HSE06 run on Ca6SnO8 (calcium tin oxide) [Fm-3m] finished: calculated energy band gap = 4.9 eV
LDA run on YGaN2 (yttrium gallium nitride) [I-42d] finished: calculated energy band gap = 2.4 eV
GW (G₀W₀@HSE06) run on Ba2CaZn3O3S3 [R3] finished: calculated energy band gap = 4.3 eV
HISS run on ZrTiSe3Te [P3m1] finished: calculated energy band gap = 0.0 eV
PBEsol run on Hf-Ir-Cu compound HfIr2Cu [P4/mmm] finished: calculated energy band gap = 0.0 eV
PBEsol run on Ge3Si11 [I-4m2] finished: calculated energy band gap = 0.4 eV
DD-PBE0+SOC run on AcHgO6I [P312], +3% biaxial strain in the (0001) plane finished: calculated energy band gap = 3.5 eV
HISS run on Ag8B3C [Pm-3m] finished: calculated energy band gap = 0.0 eV